Computed values

transition-state theory on optB88-vdW//r2SCAN+rVV10 (no better than guessing on published processes) gives the initial uptake of BCl3 with no inhibitor on bare Si(100), with buckled dimers (p(2×2)) versus amorphous Si2N2O with 1.7 NH2, 3.4 OH and 3.4 NH per nm² (precursor at 10 Pa) (remark: r2SCAN+rVV10 missed its lab check on sticking probabilities; first steps on ideal surfaces, not a film's selectivity; one patch of a glass that a learned potential made; the slab has a lower form; this approach missed its lab check on selectivity; uptake on bare Si may be too high) a log10[r_uptake(bare Si)/r_uptake(Si2N2O)] at 400 °C of -0.1.